With PBEsol ΔSCF on r2SCAN+rVV10 geometries, we obtain for a surface Ga atom (bonded to 4 O; 0.1 Å below the adsorbate-free surface's top heavy atom; one of 2 alike) beside reacted SiHMe3 (split into C3H9Si (on O) and H (on Ga)) on beta-Ga2O3 (010) (clean surface) (surface coverage 0.73 nm⁻²) (remark: its lab check passed, but had no case like this; the surface is metastable, as it has a lower form; other products may be lower) a core-level Ga 2p3/2 binding-energy shift (relative to the substrate's own line) of 0.10 eV.